Calculated properties

[binary-encounter-Bethe (BEB) theory on Hartree-Fock orbitals with an ωB97M-V threshold] gaseous Mg(OAc)2, name: bis(acetato)magnesium (remark: not checked against measurements): electron-impact ionization rate coefficient (Maxwellian electrons, kT = 2 eV) = 1.4e-16 m³/s, electron-impact ionization rate coefficient (Maxwellian electrons, kT = 3 eV) = 1.6e-15 m³/s
[ωB97M-V//r2SCAN+rVV10 with a CCSD(T) cluster correction] amorphous SiO2 surface with an OH density of 4.1 nm⁻², etch step (*O)2Si(OH)2 + HF(g) + HF(g) → (*O)SiF(OH)2 + *OH + HF(g) (HF breaking the Si-O back bond, with a second HF as the proton's relay), initial d(Si–O) = 1.60, 1.63, 1.64, 1.64 Å at one Si site, 1.45 nm² supercell (remark: r2SCAN+rVV10 missed its lab check on barriers; a higher saddle may lie on the way; one patch of a glass that a learned potential made; one site of one small amorphous model; the surface is metastable, as it has a lower form): activation barrier (from the adsorbed state) = 1.63 eV, transition-state energy (relative to the separated reactants) = 0.31 eV, reverse barrier (from the adsorbed products) = 0.96 eV
[r2SCAN+rVV10] t-Hf0.5Zr0.5O2:Pr (P42/nmc) with 6.25% Pr on the cation sublattice and 1.56% charge-compensating V_O on the O sublattice, σ = 0, single SQS configuration, Hf15Zr15Pr2O63 (remark: not checked against measurements; the tetragonal cell is distorted, and is tetragonal only on average): shortest edge of the pseudocubic cell = 5.102 Å, middle edge of the pseudocubic cell = 5.109 Å, longest edge of the pseudocubic cell = 5.205 Å
[DFT (r2SCAN)] manganese-doped InAs (F-43m) with a dopant concentration of 5.6×10²⁰ atoms/cm³ (3.12% of the indium replaced), periodic doping, neutral charge state, lattice vectors held at pristine r2SCAN+rVV10 values, SOC off (remark: the same calculation in HSE06 missed its lab check): theoretical change in the band gap on doping (between the host-like band edges) = 0.038 eV
[RPBE//rev-vdW-DF2] reaction Rh(EtCp)(cod)* → Rh(cyclo[C(CHCH3)CHCHCHCH])(cod)* + H* on Rh(211) precovered with 11.2 H per nm², 1.78 nm² cell, cod: 1,5-cyclooctadiene: energy of the transition state relative to the gas-phase reactant = 1.88 eV, energy of the transition state less that on the clean surface, both relative to the gas = 0.85 eV
[r2SCAN+rVV10 + transition-state theory with a kT/h prefactor] vacant oxygen site near the boundary between amorphous SiO2 and the (-201) face of β-phase Ga2O3, 5.1 Å into the amorphous SiO2 from interface 1, total charge 0, reaction: Si-Si + H2O → Si-OH + H-Si (remark: one path at one site in one model; an end point may not be fully relaxed; not checked against measurements): log10 of the zero-point-corrected forward rate per second (at 125 °C) = -1.5, log10 of the zero-point-corrected forward rate per second (at 400 °C) = 4.6
[ωB97M-V/SMD//B3LYP-D4 with 12 explicit outer waters and a learned potential's vibrations] aqueous conversion of [Cu(CN)2(H2O)2]⁻ (seesaw, singlet, ligand bound by 2 C) to [Cu(CN)2]⁻ (linear, singlet, ligand bound by 2 C), balanced by liquid water; ligand, in any protonation state: cyanide (remark: not checked against measurements; unsure by about 10 kJ/mol): standard Gibbs energy change at 25 °C = 18.0 kJ/mol
[hybrid DFT (HSE06)] hafnon (hafnium(IV) silicate), Ni-for-Hf substitution (NiHf), charge 0, spin 1, about C1 symmetry, nucleus: O with 1 Si at 1.61 Å, 1 Ni at 2.02 Å and 1 Hf at 2.08 Å, 2.02 Å from the atom with the most spin: net p spin on the atom (in its PAW sphere) = 0.044 electrons
[ωB97X-D3(BJ)] gas-phase silylation reaction SiH2I2 + SiH2Cl2 → SiHCl2SiHI2 + H2: Si-Si distance (new bond in the first product) = 2.31 Å, Si-Si Mayer bond order (new bond in the first product) = 0.91, Hirshfeld charge on the Si at the reaction site in the first product = 0.15 e, H-H distance (new bond in the second product) = 0.76 Å, H-H Mayer bond order (new bond in the second product) = 1.00
[DFT (r2SCAN)] substitutional N on the O site in amorphous In-Zn-O (In:Zn = 5:1), charge -1, as a nitride ion, with N bonded to In at 2.14 Å, In at 2.24 Å, In at 2.28 Å, In at 2.33 Å, In at 2.48 Å (remark: a learned potential made the glass): highest harmonic wavenumber of the defect's atoms, with the host held = 557 cm-1, Bader charge of that N = -1.53 e
[optB88-vdW//rev-vdW-DF2] dissociation of adsorbed CH3CH2OH to adsorbed CH3CH2O and H on Ru(0001) with 2.5 preadsorbed acetylacetonate ligands per nm², 1.59 nm² cell, acac: acetylacetonate (remark: the same calculation in rev-vdW-DF2 missed its lab check on clean surfaces' barriers; the barrier may be too high, as the path starts above the reactants' lowest state; any barrier to entering the layer is left out): energy of the transition state relative to the gas-phase reactant = -0.06 eV
[r2SCAN+rVV10 on r2SCAN geometries] iridium (space group #225), (111) cleavage through a layer of substitutional P on Ir sites, Γ_P = 3.91 nm⁻² (1 per 4 primitive 2D cells), cell charge q = 0, cleaved between atomic planes spaced by 2.22 Å (remark: not checked against measurements): change in the rigid work of separation per P atom (from the pure crystal's) = -1.41 eV, peak traction (in rigid separation, estimated at r2SCAN's peak opening) = 37.1 GPa, relative change in the peak traction (from the pure crystal's, estimated at r2SCAN's peak opening) = -17.6 %
[PBEsol on HSE06 geometries] wurtzite aluminium nitride, vacancy–Zr complex (VN–ZrAl), charge -1, spin 1/2, about Cs symmetry, nucleus: Zr with 4 N at 2.12 to 2.86 Å, part of the defect and with the most spin (remark: hardly checked against measurements for such a metal; the orbital term is left out, and may be large; the isotropic part lacks core polarization): axial ⁹¹Zr hyperfine coupling b (A∥ = a + 2b) = -29.5 MHz
[r2SCAN+rVV10 on r2SCAN geometries] Ir3Ta (space group Pm-3m), cleavage on the (100) plane, L12 structure, cut between atomic planes 1.95 Å apart, with Ir and Ta outermost on one side and Ir on the other (remark: not checked against measurements): relaxed work of separation (both faces together, in the 1×1 cell) = 7.95 J/m², rigid work of separation (both faces together, unrelaxed) = 8.27 J/m², peak traction (in rigid separation, estimated at r2SCAN's peak opening) = 52.8 GPa
[hybrid DFT (HSE06)] near-interface trivalent germanium (two Ge back bonds, one O back bond), SiO2 on Ge(001), 0.6 Å into the Ge from interface 1, total charge 0, reaction: Ge• + HCl → Ge-Cl + H (remark: one path at one site in one model; a route with other bond changes is lower; the released atom ends up bonded, not free; an end point may not be fully relaxed; may include a change elsewhere in the stack; more than one step, with one saddle converged; not checked against measurements): reverse barrier = 0.72 eV
[ωB97M-V/SMD//B3LYP-D4 with 12 explicit outer waters] Ga(C6H19N4)(OH)(H2O)2³⁺ (aq), octahedral, singlet, ligand bound by 3 amine N, protonated at amine N; ligand, in any protonation state: triethylenetetramine: total intrinsic atomic orbital charge on the outer waters = 0.47 e
[DFT-PBEsol] F at the coincidence interface of Ru(0001) with TiN(001), one solute atom per 1.01 nm², matched at 16:11 surface cells, rotated by 4.3°, TiN strained by 3.1% and -0.2% (remark: the same calculation in r2SCAN missed its lab check; an idealized interface, with no sites tried inside the TiN): Rice-Wang change in the work of separation per solute atom (negative if embrittling) (solute on the Ru fracture surface) = -1.70 eV
[r2SCAN+rVV10] a shorted capacitor of wurtzite Al0.67Sc0.33N (0001) between W(110) electrodes, 10 cation planes thick, ordered alloy with zigzag chains of the rarer cation, bcc W strained to fit the film, abrupt single-domain model, at the interface that the polarization points away from (remark: not checked against measurements): areal density of contacts from the film's Sc to the electrode's W = 15.7 per nm², shortest length of contacts from the film's Sc to the electrode's W = 2.70 Å, mean length of contacts from the film's Sc to the electrode's W = 3.31 Å
[HSE06 on r2SCAN geometries] non-crystalline In–Ga–Zn oxide with [In]:[Ga]:[Zn] = 5:1:6, Zn atom (bonded to 5 O; 2.81 Å from the defect) at an O vacancy with one H 2.7 Å away (charge -1; as H on metal; the missing O was bonded to 1 In and 3 Zn; the metals nearest to the vacant site are Zn at 1.6 Å, Zn at 1.8 Å, In at 2.0 Å, Zn at 2.2 Å and Zn at 3.1 Å) (remark: such values missed their lab check; a learned potential made the glass; it may ionize in a larger cell; metals trap two of the electrons, and in HSE06 such forms are almost never as stable as charge +1): quadrupole coupling C_Q of ⁶⁷Zn = 28.5 MHz
[RPBE//r2SCAN+rVV10] otherwise clean Si(001)-2×1 with rebonded SB steps, reaction GeH3* → GeH2* + H* (decomposition of an adsorbed fragment; the group's H moves to a surface Si atom that is two bonds from its site, and its Ge atom bonds to a surface Si atom that is bonded to its site) at two neighbouring rebonded atoms at a step's foot (Si-GeH3 and Si-H), 4.73 nm² cell (remark: r2SCAN+rVV10 missed its lab check on barriers; a bare dimer is flat rather than buckled in some state; a spin crossing wasn't calculated; its electronic state is in doubt; the steps were kept buckled, though a level form with spins is lower in some methods): activation barrier = 0.58 eV, reverse barrier = 1.04 eV
[HSE06 on r2SCAN geometries] a-GaZnO (Ga:Zn = 2:1), O atom (bonded to 2 Ga and 1 Zn; 3.12 Å from the defect) at an O vacancy (charge 0; the missing O was bonded to 2 Ga and 1 Zn; nearest metals Ga at 1.4 Å, Ga at 1.7 Å, Zn at 2.1 Å, Ga at 3.5 Å and Ga at 3.8 Å) (remark: such values missed their lab check; a learned potential made the glass): quadrupole coupling C_Q of ¹⁷O = 5.77 MHz
[RPBE on rescaled r2SCAN geometries] an extra F atom in amorphous Ru72B28, in one cell, at the highest saddle of the easiest endless path, with nearby atoms B 1.89, Ru 2.11, Ru 2.22, Ru 2.27, Ru 2.28 Å away, without zero-point energy (remark: not checked against measurements; a most stable site has a host atom moved to another place, and a lower one may have been missed; for H in metallic glasses such barriers are mostly above the measured ones; a learned potential made the glass): activation energy of diffusion = 2.39 eV
[r2SCAN with HSE06 band edges] MgZn7Se8 (space group #216), C-for-Zn substitution (CZn), ordered alloy, 24g site with 4-fold Se coordination, mean distance 2.46 Å, atoms exchanged with the pure elemental phases (remark: not checked against measurements): formation energy with Fermi level in mid gap = 6.71 eV, most stable charge with Fermi level in mid gap = 1 e
[r2SCAN+rVV10] rearranged form of bare C54-TiSi2(001), after adsorbing 7.7 Br per nm², removal of one surface atom as TiBr(g), 1.57 nm² cell (remark: not checked against measurements; a rebuilt layer, which a real surface needn't reach; an upper bound): removal energy (at the easiest site found, with any ligands taken from the surface) = 5.54 eV
[LAK on r2SCAN geometries] non-crystalline In–Ga–Zn oxide with [In]:[Ga]:[Zn] = 1:1:2, O atom (neighbours Ga at 1.98 Å (which has 4 O), In at 2.06 Å (6 O), In at 2.09 Å (5 O); 2.55 Å from the defect) at interstitial H (charge -1; as H on metal; nearest metals Zn at 1.6 Å, Ga at 1.7 Å, Ga at 3.5 Å, In at 3.5 Å and In at 3.6 Å) (remark: such values missed their lab check; a learned potential made the glass; usually not the lowest form at this charge): quadrupole coupling C_Q of ¹⁷O = 4.52 MHz, field-gradient asymmetry η = 0.22
[r2SCAN with semicore states] a-GaZnO (Ga:Zn = 1:1), O atom (bonded to 2 Ga and 2 Zn at 1.99 to 2.05 Å), defect-free, melt-quenched sample 4 (remark: such values missed their lab check; a learned potential made the glass; the sign means little, as η is near 1): quadrupole coupling C_Q of ¹⁷O = 2.39 MHz
[optB88-vdW//rev-vdW-DF2] CH3C(CH2)CH3* dissociation to CH3C(CH2)CH2* + H* on the HfN(100) surface exposing both Hf and N (remark: not checked against measurements): reaction energy (each species adsorbed separately) = -0.73 eV
[r2SCAN on HSE06 geometries] beta-carborundum, Cu-for-Si substitution (CuSi), 3C polytype, charge +1, spin 1, about C3v symmetry, nucleus: C with 3 Si at 1.89 Å and 1 Cu at 2.03 Å, 2.03 Å from the atom with the most spin: net spin on the atom (in its Voronoi cell) = 0.045 electrons
[DFT (r2SCAN)] non-crystalline In–Ga–Zn oxide with [In]:[Ga]:[Zn] = 4:1:1, In atom (bonded to 6 O; to 7 O without the defect; 2.60 Å from the defect) at an O vacancy holding two H (charge +2; as one H on metal and a hydroxyl; the missing O was bonded to 3 In and 1 Zn; nearest metals In at 2.1 Å, In at 2.3 Å, Zn at 2.3 Å, In at 2.6 Å and Ga at 3.3 Å) (remark: such values missed their lab check, which had only other elements; a learned potential made the glass): quadrupole coupling C_Q of ¹¹⁵In = -228 MHz, field-gradient asymmetry η = 0.80
[DFT (r2SCAN)] amorphous In-Ga oxide (In:Ga = 1:2), Ga atom (bonded to 4 O; 1.73 Å from the defect) at an O vacancy (charge +2; the missing O was bonded to 1 In and 2 Ga; nearest metals Ga at 1.7 Å, Ga at 2.0 Å, In at 2.5 Å, Ga at 3.0 Å and Ga at 3.0 Å) (remark: not checked against measurements; a learned potential made the glass; without the cell's charged background, about 0.2 eV higher per unit of positive charge; with the core hole its sign may differ): initial-state Ga 1s binding-energy shift (relative to its element's mean in the defect-free film) = 0.45 eV, initial-state Ga 1s binding-energy shift (relative to the same atom without the defect) = 0.41 eV
[RPBE on r2SCAN geometries] ZrC (space group Fm-3m), Si migration by the vacancy mechanism, on Zr's site, paired with a vacancy of Zr (remark: not checked against measurements; a lower path may be missing; activation energies built on it missed their lab check): migration barrier (in all three dimensions) = 4.42 eV, top of the highest hop in which the guest moves (above the lowest guest-vacancy pair) = 2.64 eV
[PW6B95-D3(BJ)//ωB97X-D3(BJ)] the gas-phase protolysis RuF5 + CH3CH(CH3)OH → Ru(CH3CH(CH3)O)F4 + HF (remark: the same calculation in ωB97M-V missed its lab check on transition metals' reaction enthalpies): reaction enthalpy at 298 K = -83.2 kJ/mol